the gas-phase reaction AlMe2(NHiPr) → AlMe2(NH2) + propene | transition-state theory on PBE0-D3(BJ) (remark: not checked against measurements) | log10 of the high-pressure rate constant in s⁻¹ (200 °C) -19.4 | log10 of the high-pressure rate constant in s⁻¹ (300 °C) -13.7 | log10 of the high-pressure rate constant in s⁻¹ (400 °C) -9.6
gas-phase reaction Co(MeCp)2 + HF → Co(MeCp)F + MeCpH | ωB97M-V//PBE0-D3(BJ) (remark: not checked against measurements; unsure, as CCSD(T) disagrees; a ground state's spin is unsure; the products need a change of spin; the barrier from the reactants' complex may be much higher) | activation enthalpy at 298 K (one step, from separated reactants) 78.7 kJ/mol | Gibbs energy of activation at 298 K and 1 bar (one step, from separated reactants) 117 kJ/mol | Gibbs energy of activation at 500 K and 1 bar (one step, from separated reactants) 146 kJ/mol | Gibbs energy of activation at 700 K and 1 bar (one step, from separated reactants) 175 kJ/mol
aqueous cleavage of the B-O bond of [B(OH)3-OSiH3]⁻ (a cluster model of borosilicate glass) by H3PO4, dissociative reaction path, 1 M etchant, 3 added explicit waters | r2SCAN-D4/SMD//B3LYP-D4 (remark: this method missed its lab check) | Gibbs energy of the reactant complex relative to the separated reactants (25 °C) -23.1 kJ/mol | Gibbs energy of the first transition state relative to the separated reactants (B-O breaks, 25 °C) -3.8 kJ/mol | Gibbs energy of the intermediate relative to the separated reactants (with the bond broken and nothing in its place, 25 °C) -46.5 kJ/mol | Gibbs energy of the second transition state relative to the separated reactants (B-O forms, 25 °C) -7.4 kJ/mol | Gibbs energy of the product complex relative to the separated reactants (25 °C) -14.6 kJ/mol
PtAl (space group P213, no. 198), free-standing (110) nanofilm (thickness 1.72 nm), 30-atomic-layer slab, Al-terminated on both sides, unrelaxed spacing of 0.65 Å to the subsurface Al/Pt layer, T = 300 K, transport along [1-10] | RPBE on rescaled r2SCAN geometries (remark: not checked against measurements) | ballistic conductance per width 8.28 G₀/nm | ballistic conductance per cross-sectional area 0.367 ×10¹⁵ S/m² | ratio to the bulk's ballistic conductance per area 1.62 | ratio to the bulk's conductivity (at the same constant relaxation time) 1.26
the reaction 1/2 [Sc(N(CH3)2)3]2(g) + 3 AlH3(N(CH3)3)(g) → Al3Sc(s) + 3 N(CH3)3(g) + 3 HCN(g) + 6 H2(g) + 3 CH4(g) | RPBE//rev-vdW-DF2 (remark: this method missed its lab check, putting depositions too far uphill) | electronic reaction energy 2.01 eV | reaction free energy with each gas at 1 bar (200 °C) -6.12 eV | reaction free energy with each gas at 1 bar (300 °C) -7.61 eV | reaction free energy with each gas at 1 bar (400 °C) -9.12 eV
O vacancy with added S near the interface of SiO2 on Si3N4, within non-crystalline Si3N4, 0.2 Å from interface no. 1 | hybrid DFT (HSE06) (remark: one site in one model) | net spin moment (charge state 0) 0.00 μB | length of the S atom's shortest bond, to Si (charge state 0) 2.095 Å | intrinsic atomic orbital (IAO) charge of the S atom (charge state 0) -0.43 e
an isolated pair of neutral Ca and Sb atoms, lowest electronic state found, spin-unrestricted | scalar-relativistic r2SCAN | net number of unpaired spins (0.7 Å apart) 3 | net number of unpaired spins (0.8 Å apart) 3 | net number of unpaired spins (0.9 Å apart) 3 | net number of unpaired spins (1 Å apart) 1 | net number of unpaired spins (1.1 Å apart) 1 | net number of unpaired spins (1.2 Å apart) 1
splitting off of C from adsorbed CHC, leaving adsorbed CH, on Si-terminated tetragonal WSi2(112) | harmonic transition-state theory on r2SCAN+rVV10//rev-vdW-DF2 (remark: the same calculation in rev-vdW-DF2 missed its lab check on barriers; the surface itself rearranges; a much lower path may exist) | log10 of the backward rate constant in s⁻¹ (300 °C, per site at unit coverages) -1.6
a-Si3N4 with coverages of 4.3 nm⁻² for F and 4.3 nm⁻² for NH, etch step (*N)3SiF + HF(g) + H2O(g) → (*N)2SiF2 + *NH + H2O(g) (HF breaking the Si-N back bond, with H2O as the proton's relay), Si center, neighbors before reaction F (1.58 Å), N (1.73 Å), N (1.77 Å) and N (1.80 Å), scission of the 1.77 Å bond, 1.16 nm² cell | HSE06-D3(BJ)//r2SCAN+rVV10 (remark: r2SCAN+rVV10 missed its lab check on barriers; its edge-sharing tetrahedra may be unusually reactive; one patch of a glass that a learned potential made; one site of one small amorphous model; the surface is metastable, as it has a lower form) | activation barrier (from the adsorbed state) 1.31 eV | transition-state energy (relative to the separated reactants) 0.15 eV | reverse barrier (from the adsorbed products) 1.27 eV
α-cristobalite SiO2(101) surface with 4.9 single silanol groups per nm², C atom (in C3H8Si; bonded to 2 H and Si) of the adsorbed product of the step O-SiMe3* + H → O-SiMe2(CH2)* + H2 (earlier: SiMe3(NMe2) binds at O-H and loses NMe2 as HNMe2), areal coverage of 0.61 per square nanometer | r2SCAN on r2SCAN+rVV10 geometries (remark: the product may have lower forms; less sure, as electrons probably drifted into a level that the hole pulls down) | Bader charge of C (with the core hole, counting its charge) -1.27 e | local spin moment of C (with the core hole) 0.41 μB | adsorbate's gain of Bader electrons with the core hole (which overstates the charge transfer) 0.23
Co substituting for Si at the coincidence interface of Si-terminated CoSi2(111) with Si-terminated 3C-SiC(111), substituting for Si 0.4 Å from the interface plane, one antisite atom per 1.10 nm², matched at 9:13 surface cells, rotated by 13.9°, SiC strained by 1.5% and 1.5% | DFT (r2SCAN) (remark: not checked against measurements; an idealized interface, with no sites tried inside the SiC) | segregation energy from a substitutional site in bulk CoSi2 (negative if bound) -0.05 eV
the aqueous oxidation of the Si-Si bond of SiF2-Si on an edge of a ten-atom cage cut from silicon and capped with H, as on a (100) face (a cluster model of silicon) by HO2⁻, 3 further explicit waters, etchant at 1 mol/L, multistep oxidation | ωB97M-V/C-PCM//B3LYP-D4 (remark: this method missed its lab check; rough, as its top isn't a saddle) | Gibbs energy barrier at 25 °C (largest rise from the reactants or any minimum reached first) 28.0 kJ/mol | log10 of the Eyring rate per bond in s⁻¹ (25 °C, 1 mol/L of etchant) 7.9